{"formula": "Bi2MgSnO6", "sg": "R3", "case": "at 300 K", "xc": "r2SCAN", "lattice contribution to the thermal conductivity parallel to a [W/m-K]": 3.6, "κ_lat (b axis) [W/m-K]": 3.6, "phonon thermal conductivity parallel to c [W/m-K]": 3.8}